DFT results

PBE run on MgMnO₂ (No. 166) (remark: not the ground state; without LO-TO splitting) finished: highest phonon wavenumber at q = 0 (without LO–TO splitting) = 505 cm^-1
PBEsol run on Si₅Ge₄Sn (No. 160), at p = 2 GPa finished: V/N = 21.8 Å³/atom
PBE+D3(BJ) run on V₂SSe₃ (No. 156), lattice fixed to that of Nb₂SSe₃ finished: near-Fermi-level density of states (DOS, window half-width ≈ 0.2 eV) = 0.442 states/eV per atom, spin polarization ratio near the Fermi energy = -56.30 %, largest atomic spin magnetic moment = 0.890 μ_B
HSE06@PBE run on CsO₃Cl (No. 31) finished: theoretical direct band gap = 6.971 eV